First-principles data

We ran PBE on a (100)-oriented slab of RhCo (about 8 Å thick ({0001} on the underlying hexagonal axes), with Ru for the outermost Co) and found that its total magnetic moment per atom is 0.45 Bohr magnetons per atom. We ran PBE on a neutral missing tantalum atom (v_Ta) in HgTaO₃ (No. 221) (40-atom cell, from the pure elements) and found that its E_f is 8.30 eV.